Simulation summary

PBEsol predicts that a Sn(Sb) center (site 6 of 6) in indium aluminum antimonide (InAl5Sb6) in Pm, #6 (1 in 12) has a ΔE_sub of 0.98 eV.
r²SCAN gives the (11-20) surface of La5NS4 in R-3m (4.0 Å film) a work function φ of 2.29 eV.